La₃NPb in Pm3̄m, #221 / GGA-PBEsol / net magnetic moment: 0.00 μB/atom
Li$_{2}$CaTe$_{2}$ in P$\bar{3}$m1 / r²SCAN / net magnetic moment: 0.00 μB/atom
KCu2Hg4 in P4/mmm / r2SCAN+rVV10 / net magnetic moment: 0.00 μB/atom
Hg$_{3}$SiTe$_{2}$F$_{6}$ in P$\bar{3}$m1 / r2SCAN+D4 / net magnetic moment: 0.00 μB/atom